Calculated properties

With LDA, we obtain for Co6 Cr1 Sn1 (P4/mmm) a magnetic moment of 0.00 μB/atom. With r²SCAN, we obtain for Al1 Ga2 N4 Sc1 (Pm) (+6.75% shear deformation between [100] and [010]) a mean distance to the nearest neighbour of 1.929 Å, a shortest distance from Sc to its first shell of neighbours of 2.021 Å and a longest distance from Sc to its first shell of neighbours of 2.142 Å. With rVV10, we obtain for carbon dioxide (P42/mnm) (at 2 gigapascals) a lowest optical phonon at the zone centre (negative if imaginary) of 127.3 cm⁻¹. Calculations on Fe6 Ni2 Pd1 Pt1 (P4mm) ((001) plane strained biaxially by -3%) with r²SCAN yield a magnetic moment of 1.94 μB/atom. With MACE-MPA-0 (machine-learned potential), we obtain for Ru3Ir2Ni2 (R-3m) (-1% biaxial strain in the (10-10) plane) an energy relative to the unstrained cell of 4.481 meV/atom and a mean in-plane stress, positive in tension of -5.455 GPa. With HSE06, we obtain for O8 Si2 Sn1 Zr1 (I-4) (biaxially strained by +3% in the (001) plane, cell otherwise fixed) an onset of strong absorption (10 per μm) of 4.755 eV, a reflectance at 589 nm of 11.13 %, a refractive index at 589 nm of 2.001, an extinction coefficient at 589 nm of 0.000, a refractive index at 193 nm of 2.192 and an extinction coefficient at 193 nm of 0.427. Calculations on PtTe (P63/mmc) with r2SCAN+SOC yield a density of states within about 0.2 eV of the Fermi level of 0.543 states/eV per atom. Calculations on Al6 Fe1 Ga2 (P-62m) with WC yield a volume of 15.7 Å³/atom.